## AlB2 in P-3m1
DFT-HSE06 results
electronic density of states near the Fermi level (within about 0.4 eV): 0.101 states/eV per atom

## tetragonal GaZn₂Au in P4/mmm
WC results
electronic density of states near the Fermi level (within about 0.2 eV): 0.262 states/eV per atom
⟨vF⟩: 10.14 10⁵ m/s